crystal  system  theory  remark  ¹⁷O C_Q [MHz]  EFG asymmetry parameter η
amorphous InGaZnO4 (cooled at 3 K/ps)  O atom (bonded to 3 In and 1 Ga at 1.89 to 2.31 Å), defect-free, quenched sample 5  r2SCAN  such values missed their lab check; a learned potential made the glass  2.97  0.47